Simulation summary

When a Ga atom (neighbours O at 1.81, 1.87 and 1.92 Å; H at 1.62 Å; nearest metal Zn at 2.68 Å; 1.62 Å from the defect) at an O vacancy holding one H (charge -1; as H on metal; the missing O was bonded to 1 In, 1 Ga and 2 Zn; nearest metals Zn at 1.7 Å, Zn at 1.8 Å, Ga at 1.8 Å, In at 2.6 Å and Zn at 3.3 Å) in InGaZnO4 (amorphous, quench rate = 270 K/ps) is calculated with LAK ΔSCF on r²SCAN geometries (remark: not checked against measurements; a learned potential made the glass; it may ionize in a larger cell; metals trap two of the electrons, and in HSE06 such forms are almost never as stable as charge +1; without the cell's charged background, about 0.2 eV higher per unit of positive charge), the core-electron binding energy shift ΔCEBE of Ga 2p from the Ga mean in the defect-free film is -0.24 eV.
When an O atom (bonded to 1 In and 3 Zn; 3.39 Å from the defect) at an O vacancy holding one H (charge -1; as H on metal; the missing O was bonded to 1 Ga and 2 Zn; nearest metals Zn at 1.6 Å, Zn at 1.7 Å, Zn at 2.1 Å, Zn at 2.2 Å and Zn at 3.3 Å) in In-Ga-Zn oxide (amorphous, 1:1:4 metal atomic ratio) is calculated with r²SCAN (remark: not checked against measurements; a learned potential made the glass; it may ionize in a larger cell; metals trap two of the electrons, and in HSE06 such forms are almost never as stable as charge +1; includes a lasting rearrangement of the glass; without the cell's charged background, about 0.2 eV higher per unit of positive charge; with the core hole its sign may differ), the initial-state O 1s core-level shift (CLS) from the mean O binding energy in the defect-free film is -0.02 eV and the O 1s BE shift (initial state only, same atom, defective minus pristine) is -0.13 eV.
We ran r²SCAN on Ru [P63/mmc] (under hydrostatic tension) (remark: past the first instability in r2SCAN) and found that its ΔV/V0 at an average linear strain of 10% is 33.1 %, its ΔV/V0 at an average linear strain of 12% is 40.5 %, its ΔV/V0 at an average linear strain of 14% is 48.1 %, its ΔV/V0 at an average linear strain of 16% is 56.0 % and its ΔV/V0 at an average linear strain of 18% is 64.1 %.
We ran PBEsol on Al-doped, O-deficient tetragonal HfO2 (P42/nmc) with Al on 6.25% of cation sites and compensating vacancies on 1.56% of O sites (in-plane lattice fixed to the polar phase's (001) plane at +1% biaxial strain, most stable orientation of this phase, one Hf30Al2O63 special quasirandom structure) (remark: the same calculation in r2SCAN+rVV10 missed its lab check; the tetragonal cell is distorted, and is tetragonal only on average) and found that its one third of the trace of the static dielectric tensor at fixed strain is 30.8, its ε⊥ at constant strain (4-fold axis in-plane) is 36.6, its smallest principal component of the clamped static dielectric tensor is 21.4, its intermediate principal value of the clamped static dielectric tensor is 34.1 and its highest principal component of the static clamped-strain permittivity is 36.9.
We ran rev-vdW-DF2 on cyclo[CH2CH2CHCHCH] adsorbed on Al/Co-terminated CoAl(110) (remark: this method missed its lab check) and found that its E_f (vs. CH4(g), H2(g)) is 3.98 eV.
We ran PBEsol ΔSCF on r²SCAN+rVV10 geometries on a surface Al atom (bonded to 6 Ru and 3 Al, and to 2 C of the adsorbate; 0.1 Å below the adsorbate-free surface's top heavy atom) beside intact adsorbed (benzene)(1,3-cyclohexadiene)ruthenium on clean RuAl(110) surface (surface coverage 1.00 nm⁻²) (remark: its lab check passed, but had no case like this; partly dissociated, with a bond stretched by over 18%; at best metastable, as a reacted form is lower) and found that its ΔEB(Al 2p3/2) relative to the substrate line is 0.50 eV.
We ran rev-vdW-DF2//r²SCAN+rVV10 on the reaction O-ZnEt* + H2O → O-Zn(OH)* + C2H6 (co-reactant's ligand exchange; following O-H* + ZnEt2 → O-ZnEt* + C2H6; the grafted Zn is bonded to one O and two OH of the surface) on hydroxylated β-Ga2O3(010), with 5.8 terminal OH and 5.8 bridging OH per nm² (1.37 nm² cell) (remark: r2SCAN+rVV10 missed its lab check on barriers; the barrier may be largely the molecule's release from another site) and found that its activation energy from the adsorbed state is 0.66 eV, its apparent barrier referenced to separated reactants is -0.08 eV and its reverse reaction barrier relative to the adsorbed product state is 1.06 eV.
When an adlayer of CO on Si-terminated MnP-type RhSi(011) (axes b < a < c) (1.58 nm² cell) is calculated with r²SCAN+rVV10//rev-vdW-DF2 (remark: not checked against measurements), the average adsorption energy per adsorbate at a coverage of 0.6 nm⁻² (negative if bound) is -1.32 eV, the average adsorption energy per adsorbate at a coverage of 2.5 nm⁻² (negative if bound) is -1.32 eV, the average adsorption energy per adsorbate at a coverage of 5.1 nm⁻² (negative if bound) is -1.33 eV, the average adsorption energy per adsorbate at a coverage of 10.1 nm⁻² (negative if bound) is -1.04 eV, the average adsorption energy per adsorbate at a coverage of 10.7 nm⁻² (negative if bound) is -0.97 eV and the average adsorption energy per adsorbate at a coverage of 11.4 nm⁻² (negative if bound) is -0.90 eV.
We ran HSE06 on r²SCAN+rVV10 geometries on Sr-doped, O-deficient tetragonal ZrO2 (P42/nmc) with Sr on 3.12% of cation sites and compensating vacancies on 1.56% of O sites (in-plane lattice fixed to the polar phase's (001) plane at +1% biaxial strain, most stable orientation of this phase, one Zr31SrO63 special quasirandom structure) (remark: not checked against measurements; the tetragonal cell is distorted, and is tetragonal only on average) and found that its calculated Eg (counting any defect levels) is 5.58 eV.
We ran HSE06 on r²SCAN geometries on an O atom (bonded to 4 Zn; 3.87 Å from the defect) at interstitial H (charge -1; as a hydroxyl; nearest metals Zn at 2.4 Å, Ga at 2.5 Å, Zn at 3.0 Å, In at 3.2 Å and Ga at 3.3 Å) in In-Ga-Zn oxide (amorphous, 4:2:3 metal atomic ratio) (remark: such values missed their lab check; a learned potential made the glass; it may ionize in a larger cell; metals trap two of the electrons, and in HSE06 such forms are almost never as stable as charge +1; includes a lasting rearrangement of the glass) and found that its NQCC C_Q for ¹⁷O is 1.59 MHz.
When a Hf atom (bonded to 4 N, and to 2 O of the surface) of intact adsorbed Hf(NMe2)4 on hydroxylated monoclinic HfO2(-111), with 2.3 terminal OH and 2.3 bridging OH per nm² (coverage 0.76 per nm²) is calculated with PBEsol ΔSCF on r²SCAN+rVV10 geometries (remark: its lab check passed, but had no case like this; its calibration, in a metal, may not carry over; at best metastable, as a reacted form is lower; less sure for a transition metal in a compound), the Hf 4f7/2 core-level binding energy (CLBE, from the surface's pre-adsorption vacuum level, aligned to one measured peak) is 20.59 eV.
We ran CCSD(T)//ωB97X-D3(BJ) on the gas-phase dissociative ionization e⁻ + SnHMe3 → SnMe3 + H⁺ + 2 e⁻ (remark: not checked against measurements) and found that its thermochemical threshold at 0 K is 16.87 eV.
We ran a collision-limit estimate on r²SCAN-D4//PBE0-D3(BJ) with Lindemann falloff on the gas-phase reaction Nb(CH3)3Cl2 → Nb(CH3)2Cl2 + CH3 (remark: not checked against measurements) and found that its common logarithm of an upper bound to k in s⁻¹ at 300 °C, N2 bath gas at 100 Pa is 2.1.
We ran rev-vdW-DF2 on the AlI adsorbate on Cu(111) and found that its ZPE change on adsorption is 0.03 eV, its q_Bader(ads) is 0.79 e, its Δφ on adsorption at 0.9 nm² per adsorbate is 0.03 eV and its largest harmonic frequency of the adsorbed species is 431 1/cm.
When a neutral missing aluminum atom in TiAl3 [I4/mmm] is calculated with optB86b-vdW on r²SCAN geometries (remark: not checked against measurements), the E_f (bulk Al reference) is 2.44 eV.
We ran RPBE ΔSCF on r²SCAN+rVV10 geometries on a C atom (in C2H5Zn; bonded to 3 H and C) of the adsorbed product of the step ZnEt2 → ZnEt* + Et* on clean Rh(111) (surface coverage 1.01 nm⁻²) (remark: not checked against measurements; the product may have lower forms) and found that its C 1s binding energy shift relative to C bonded to 3 H and C in gas-phase diethylzinc, after adding the work function of the adsorbate-free surface is -1.31 eV.
We ran transition-state theory on RPBE//r²SCAN+rVV10 on the etch step (*Ge)2(*SiH)SiH + HCl(g) → (*Ge)2SiHCl + *SiH2 (HCl breaking the Si-Si dimer bond; Ge in place of two of the site's Si neighbours) on H-terminated Si(100)-(2×1), one H per dimer atom (surface area of 1.18 nm² per cell) (remark: r2SCAN+rVV10 missed its lab check on barriers) and found that its log10(rate/s⁻¹) per free site, from the gas at 1 Torr and 25 °C is -23.3, its log10(rate/s⁻¹) per free site, from the gas at 1 Torr and 250 °C is -11.9 and its log10(rate/s⁻¹) per free site, from the gas at 1 Torr and 600 °C is -5.8.
When Hf0.5Zr0.5O2 in the polar orthorhombic Pca2_1 phase (in-plane lattice fixed to the polar phase's (111) plane at -1% biaxial strain, most stable orientation of this phase, one Hf16Zr16O64 special quasirandom structure) is calculated with r²SCAN+rVV10 (remark: not checked against measurements), the min(apc, bpc, cpc) is 5.023 Å, the bpc (apc ≤ bpc ≤ cpc) is 5.047 Å and the maximum pseudocubic lattice parameter is 5.225 Å.
We ran HISS on H interstitial in 2:1:1 (In:Ga:Zn) amorphous In-Ga-Zn oxide (171-atom cell, configuration 3) (remark: a learned potential made the glass; the activation energy is too high, to judge by measurements; the highest saddle's energy is only estimated) and found that its long-range migration barrier from the lowest-energy site, charge state +1 is 1.76 eV.
We ran ωB97M-V//ωB97X-D3(BJ) on anion dissociation (InH2I⁻ → InH2⁻ + I, gas phase) (remark: not checked against measurements) and found that its D(0 K) is 2.84 eV.
We ran optB86b-vdW on a 4-layer stack of GaS in AbbA BccB CaaC AbbA stacking (stacking listed bottom to top, anions in uppercase) (remark: not checked against measurements) and found that its ⟨φ⟩_2 − ⟨φ⟩_1 (layer averages of the electrostatic potential at the atoms, numbered from the lowest layer) is -8.4 mV, its ⟨φ⟩_3 − ⟨φ⟩_2 (layer averages of the electrostatic potential at the atoms, numbered from the lowest layer) is -16.0 mV and its ⟨φ⟩_4 − ⟨φ⟩_3 (layer averages of the electrostatic potential at the atoms, numbered from the lowest layer) is -23.4 mV.
When an O atom (bonded to 4 Al at 1.87 to 1.93 Å; 4.4 Å into the amorphous Al2O3 from the interface) in a stack of Al2O3/In-terminated InP(001) is calculated with HSE06 (remark: one small model of the interface), the oxygen partial atomic charge (IAO scheme, ground state) is -0.86 e.
When Cl impurity at the coincidence interface of (111)-oriented Cu and (0001)-oriented Ru (areal solute density 1/0.72 nm⁻², commensurate 13:12 surface cells, θ = 16.1°, ε(Ru) = -2.7%, -2.7%) is calculated with r²SCAN (remark: this method missed its lab check; an idealized interface, with no sites tried inside the Ru; the conductor would break within itself first), the change in Griffith work of interfacial separation per solute atom (Rice-Wang, negative if embrittling), solute on the ruthenium fracture surface is -3.59 eV and the change in work of separation per area for cleavage that leaves the solute on ruthenium is -0.80 J/m^2.
We ran HSE06 on nickel in an interstitial position in ZnSe (remark: a lower state may be missing; this method missed its lab check on levels) and found that its emission FWHM at 300 K for hole capture in charge state 0 is 0.34 eV.
We ran ωB97M-V/SMD//B3LYP-D4 on the aqueous cleavage of the Si-O bond of Si(OH)F2-OSiH3 (a cluster model of SiO2) by HF2⁻ (2 further explicit waters, etchant at 1 mol/L, associative path) (remark: this method missed its lab check; the change with temperature is unreliable) and found that its ΔG‡(80 °C, largest rise from reactants or any earlier minimum) is 41.1 kJ/mol and its log10 of the Eyring rate constant per bond (s⁻¹) at 80 °C and 1 M etchant is 6.8.
When a selenium dopant on a nitrogen site in beta-Si3N4 [P63/m] (at the N site with 3 Si neighbors (average distance 1.74 Å), spin moment 1 μB in the -2 charge state and 0 μB in the -3 charge state) is calculated with DD-r²SCAN (remark: it has rearranged away from the named sites; one charge is never the lowest (negative U); the carrier changes its orbital on the way; one vibration describes it poorly; such barriers missed their lab check, and real ones can be far lower), the Marcus activation energy for electron capture by the defect in charge state -2 is 0.05 eV.
When F_O in amorphous In-Ga-Zn-O (In:Ga:Zn = 2:3:1) (Fermi level at the CB minimum, reservoirs ½F2 and ½O2) is calculated with r²SCAN (remark: a learned potential made the glass; not checked against measurements), the root-mean-square deviation of the formation energy from its site average, charge +1 is 0.46 eV.
We ran r²SCAN on a bromine dopant on an oxygen site in cubic In2O3 (lowest formation energy configuration for each q) (remark: one charge would lose its carrier to a band; not checked against measurements) and found that its (+/2+) double donor level above the valence band is -0.23 eV, its pressure coefficient of the (+2/+1) transition level relative to the valence band maximum is -8 meV/GPa and its pressure derivative of the (+2/+1) level depth below the conduction-band minimum is 41 meV/GPa.
When H trapped at a vacancy of N in ZrN [Fm-3m] (H next to 6 Zr) is calculated with r²SCAN, the nearest H–Zr separation is 2.31 Å and the off-center displacement of H from the vacancy at the nearest ideal N site is 0.00 Å.
We ran r²SCAN + defect scattering theory on a rhenium dopant on a titanium site in TiSi2 [Fddd] (a < b < c axis setting) (remark: not checked against measurements) and found that its direction-averaged residual resistivity per atomic percent in the dilute limit is 12.2 μΩ cm per at.%, its a-axis residual resistivity per atomic percent in the dilute limit is 11.6 μΩ cm per at.%, its residual resistivity increase per at.% of defects along [010], dilute limit is 12.2 μΩ cm per at.% and its c-axis residual resistivity per atomic percent in the dilute limit is 13.0 μΩ cm per at.%.
We ran rev-vdW-DF2 on r²SCAN+rVV10 geometries on one Ar atom in hydrogenated amorphous silicon carbonitride (SiCN:H) with 21% H (modelled as Si46N32C26H28) (at one cell's bottleneck, in a ring of 11 Si, 5 C and 6 N atoms, centred 1.69 Å from the nearest atom of the undisturbed glass, closest contact Ar to H 2.24 Å) (remark: not checked against measurements; the glass is a bond-switching model) and found that its energy barrier for permeation from the gas phase to the highest saddle point on the most favourable path through the glass is 0.90 eV and its diffusion activation energy ED (maximum along the most favourable pathway through the glass, measured from the most stable site) is 1.03 eV.
When the reaction In* + 3 F* + 2 Zn(C2H5)2(g) → In vacancy + InF(C2H5)2(g) + 2 ZnF(C2H5)(g) at a top In atom (originally bonded to 6 F) on (01-12) InF3 (surface area of 1.17 nm² per cell) is calculated with r²SCAN+rVV10 (remark: this method missed its lab check on which materials etch), the energy of the overall reaction per atom removed is 3.89 eV.